Simulation summary

Formula	Space group	Theory	Remark	Result
CaTaNbO6	Cm	r²SCAN+rVV10	doubtful	direction-averaged hole mass m_h (harmonic mean) 1.459 mₑ
CsZnAs	P6_3/mmc	WC	-	direction-averaged hole mass m_h (harmonic mean) 0.075 mₑ
Rb2NaNbSe4	I-42m	GGA-PBEsol	-	direction-averaged hole mass m_h (harmonic mean) 0.919 mₑ; isotropic shear modulus μ (Hill approximation) 4.55 GPa; Hill Young's modulus E_H 12.54 GPa; c11 38.83 GPa; c12 6.65 GPa
Sr4N2Se	Cmcm	r²SCAN	-	direction-averaged hole mass m_h (harmonic mean) 1.104 mₑ
KNaZnS2	C2/c	r²SCAN	-	direction-averaged hole mass m_h (harmonic mean) 1.156 mₑ
K2TlGaSe6	Cm	HSE06	-	direction-averaged hole mass m_h (harmonic mean) 0.487 mₑ
Ba3As6N8O6	P-3	MGGAC	doubtful	direction-averaged hole mass m_h (harmonic mean) 2.081 mₑ
Cs2ZnGeTe4	I-42m	r²SCAN	-	direction-averaged hole mass m_h (harmonic mean) 0.558 mₑ
Cd4SSeTe2	R3m	TASK	-	direction-averaged hole mass m_h (harmonic mean) 0.342 mₑ
Rb2Li2PbO4	C2/m	r²SCAN	-	direction-averaged hole mass m_h (harmonic mean) 2.216 mₑ
Lu2In2GaN5	R-3m	TASK	-	direction-averaged hole mass m_h (harmonic mean) 0.685 mₑ
Au2HgGeS2Te2	C2	r²SCAN	-	direction-averaged hole mass m_h (harmonic mean) 0.525 mₑ; isotropic shear modulus μ (Hill approximation) 5.90 GPa; Hill Young's modulus E_H 16.04 GPa; VRH Poisson's ratio 0.358; longitudinal sound velocity v_l (polycrystalline) 1.944 km s⁻¹
Li2CdSnTe3Se	Cm	mBJ	doubtful	direction-averaged hole mass m_h (harmonic mean) 0.528 mₑ
Pb5S3Se2	R-3m	HSE06	doubtful	direction-averaged hole mass m_h (harmonic mean) 0.142 mₑ
LiLa2NbO6	R3	TASK	-	direction-averaged hole mass m_h (harmonic mean) 1.528 mₑ
Ba3OTe2	P-3m1	GGA-PBEsol	-	direction-averaged hole mass m_h (harmonic mean) 0.422 mₑ